First-principles data

crystal	space group	theory	result
trigonal Ca₃Cu₂Ni₂Sb₄	P-3m1	r2SCAN meta-GGA	5p-projected electron count per Sb site in the occupied bands 4.3; band center ε_5p − EF of occupied Sb states -2.93 eV
orthorhombic ZnTe (zinc telluride)	Cmcm	r2SCAN+rVV10	3d-projected electron count per Zn site in the occupied bands 10; band center ε_3d − EF of occupied Zn states -7.42 eV; 5s-projected electron count per Te site in the occupied bands 1.9; band center ε_5s − EF of occupied Te states -11.45 eV; 5p-projected electron count per Te site in the occupied bands 4.9; band center ε_5p − EF of occupied Te states -2.90 eV
CaAl2(CO3)2(OH)4·4H2O	P-1	r2SCAN+rVV10	2p-projected electron count per O site in the occupied bands 5.0; centroid of the occupied O 2p PDOS (E_VBM = 0) -3.32 eV
monoclinic CGaTi₃	P2/m	r2SCAN meta-GGA	3d-projected electron count per Ti site in the occupied bands 2.8; band center ε_3d − EF of occupied Ti states -2.02 eV; 4s-projected electron count per Ga site in the occupied bands 1.2; band center ε_4s − EF of occupied Ga states -6.61 eV; 4p-projected electron count per Ga site in the occupied bands 2.6; band center ε_4p − EF of occupied Ga states -2.46 eV
tetragonal AlGaRh₂	P4/mmm	r2SCAN meta-GGA	4d-projected electron count per Rh site in the occupied bands 8.5; band center ε_4d − EF of occupied Rh states -3.50 eV; 4s-projected electron count per Ga site in the occupied bands 0.9; band center ε_4s − EF of occupied Ga states -8.58 eV; 4p-projected electron count per Ga site in the occupied bands 2.1; band center ε_4p − EF of occupied Ga states -5.00 eV
Sn2Se3S	Pm	r2SCAN+rVV10	5s-projected electron count per Sn site in the occupied bands 1.2; centroid of the occupied Sn 5s PDOS (E_VBM = 0) -7.51 eV; 5p-projected electron count per Sn site in the occupied bands 2.1; 4p-projected electron count per Se site in the occupied bands 4.4; centroid of the occupied Se 4p PDOS (E_VBM = 0) -1.98 eV; 3p-projected electron count per S site in the occupied bands 4.6
cubic AgCuGaZn	F-43m	r2SCAN meta-GGA	4s-projected electron count per Ga site in the occupied bands 1.4; band center ε_4s − EF of occupied Ga states -7.23 eV; 4p-projected electron count per Ga site in the occupied bands 3.1; band center ε_4p − EF of occupied Ga states -3.90 eV
triclinic C₁₂H₁₀Cl₂N₆O₈	P-1	r2SCAN+rVV10	2p-projected electron count per C site in the occupied bands 2.6; centroid of the occupied C 2p PDOS (E_VBM = 0) -5.58 eV; 1s-projected electron count per H site in the occupied bands 0.6; centroid of the occupied H 1s PDOS (E_VBM = 0) -6.62 eV; 2p-projected electron count per O site in the occupied bands 4.7; centroid of the occupied O 2p PDOS (E_VBM = 0) -3.46 eV
Cu2TiGa	Fm-3m	r2SCAN meta-GGA	4p-projected electron count per Ga site in the occupied bands 3.0; band center ε_4p − EF of occupied Ga states -3.84 eV
SrRh2Si2	I4/mmm	r2SCAN meta-GGA	4d-projected electron count per Rh site in the occupied bands 8.4; band center ε_4d − EF of occupied Rh states -3.40 eV; 3p-projected electron count per Si site in the occupied bands 2.9; band center ε_3p − EF of occupied Si states -3.60 eV
orthorhombic AlGe₃Ti₂	Amm2	r2SCAN meta-GGA	3d-projected electron count per Ti site in the occupied bands 3.1; band center ε_3d − EF of occupied Ti states -1.87 eV; 3p-projected electron count per Al site in the occupied bands 2.1; band center ε_3p − EF of occupied Al states -4.53 eV; 4s-projected electron count per Ge site in the occupied bands 1.4; band center ε_4s − EF of occupied Ge states -8.85 eV
orthorhombic AlCuHf	Imm2	r2SCAN meta-GGA	5d-projected electron count per Hf site in the occupied bands 3.2; band center ε_5d − EF of occupied Hf states -2.11 eV; 3d-projected electron count per Cu site in the occupied bands 9.6; band center ε_3d − EF of occupied Cu states -3.47 eV; 3p-projected electron count per Al site in the occupied bands 2.6; band center ε_3p − EF of occupied Al states -2.74 eV
orthorhombic AsFe₂NY	Cmcm	r2SCAN meta-GGA	4d-projected electron count per Y site in the occupied bands 1.8; band center ε_4d − EF of occupied Y states -3.65 eV; 3d-projected electron count per Fe site in the occupied bands 6.7; band center ε_3d − EF of occupied Fe states -3.25 eV; 4s-projected electron count per As site in the occupied bands 1.5; band center ε_4s − EF of occupied As states -12.94 eV
tetragonal Ba₃Ge₁₆Ir₄	I4/mmm	r2SCAN meta-GGA	5p-projected electron count per Ba site in the occupied bands 6.0; band center ε_5p − EF of occupied Ba states -13.61 eV; 5d-projected electron count per Ir site in the occupied bands 8.1; band center ε_5d − EF of occupied Ir states -3.18 eV; 4s-projected electron count per Ge site in the occupied bands 1.5; band center ε_4s − EF of occupied Ge states -8.45 eV
hexagonal AlB₈Hf₂Ta	P6/mmm	r2SCAN meta-GGA	2p-projected electron count per B site in the occupied bands 2.6; band center ε_2p − EF of occupied B states -5.90 eV
Ra3IrO6	C2/m	r2SCAN meta-GGA	5d-projected electron count per Ir site in the occupied bands 6.0; centroid of the occupied Ir 5d PDOS (E_VBM = 0) -4.80 eV; 2p-projected electron count per O site in the occupied bands 5.1; centroid of the occupied O 2p PDOS (E_VBM = 0) -2.41 eV